DFT results

Crystal	System	Method	Remark	E$_{TS}$ relative to the separated reactants [eV]	Activation barrier from the adsorbed state [eV]	Shift of the transition-state energy by the inhibitor, inhibited less uninhibited surface, each at its best site [eV]
bare Ru(0001) slab	reaction HfCp(NMe2)3 → C11H22HfN3* + H* (by C-H scission; HfCp(NMe2)3 = (cyclopentadienyl)tris(dimethylamido)hafnium) at a full inhibitor layer of ethanol (bound by EtOH → C2H5O* + ½ H2; 5.7 per nm²), less one molecule per cell,, slab cell with a surface area of 1.57 nm²	optB88-vdW//r2SCAN+rVV10	not checked against measurements; an unconfirmed saddle; the inhibitors move aside, over an unknown barrier	0.34	1.20	2.51